| Crystal | Theory | γGB [J m-2] |
|---|---|---|
| Σ5(310) tilt GB of Cu | r2SCAN (VASP, on a learned potential's structure, cutoff ev: 450, mesh ang: 45) | 0.968 |
| variant 2 of the Ru (101̄4) GB | r2SCAN (VASP, on a learned potential's structure, cutoff ev: 450, mesh ang: 45, semicore: True) | 1.911 |
| Mo Σ9(114) grain boundary | r2SCAN (VASP, on a learned potential's structure, cutoff ev: 450, mesh ang: 45, semicore: True) | 2.133 |